Simulation summary

At the DFT (r2SCAN) level, Se(Te) in a sheet of WTe2 (tungsten telluride) (12.5% Se-doped) (remark: doubtful) shows an ionization energy of 4.95 eV.